When the reaction SiHN(C(CH3)(NCH(CH3)2))(CH(CH3)2)* → iPr-amd* + SiH* on Si-terminated NiSi2(111) (iPr-amd: N,N'-diisopropylacetamidinate) is calculated with harmonic transition-state theory on rev-vdW-DF2 (remark: this method missed its lab check on barriers; the saddle has no imaginary mode on a rigid slab; the saddle is mainly another motion than the bond's breaking), the lg(k_fwd/s⁻¹) at 200 °C is 5.3, the lg(k_fwd/s⁻¹) at 300 °C is 6.6, the lg(k_fwd/s⁻¹) at 400 °C is 7.5 and the common logarithm of the rate constant of the back reaction in s⁻¹ per site, at 300 °C and unit coverages is 5.2.
We ran r2SCAN with HSE06 band edges + a polaron self-interaction correction on the point defect Sr_Hf in monoclinic hafnium(IV) oxide (remark: the host's gap may be too narrow; the carriers probably lie mostly on the host's atoms) and found that its (-1/-2) double acceptor level above the valence band is 1.39 eV and its (-1/-2) double acceptor level below the conduction band is 4.29 eV.
We ran LDA on r2SCAN+rVV10 geometries on a free-standing wurtzite (P6_3mc) AlN(10-10) slab with 6 cation layers (2×1 slab, coverage of 4 H2O per 31 Å² on each face) (remark: the same calculation in r2SCAN+rVV10 missed its lab check) and found that its γ_surf (mean of both faces, relative to the crystal and free H2O at 0 K) is -2.82 J m⁻² and its E_ads per H2O on the clean slab (negative if exothermic) is -2.542 eV.
When the elementary step CH3NC(CH3)(O)NCH3* → Me-amd* + O* on Ru(10-11) (Me-amd = N,N'-dimethylacetamidinate) (Me-amd: N,N'-dimethylacetamidinate) is calculated with r2SCAN+rVV10//rev-vdW-DF2 (remark: not checked against measurements), the reaction energy at infinite separation of the adsorbed species is -1.23 eV.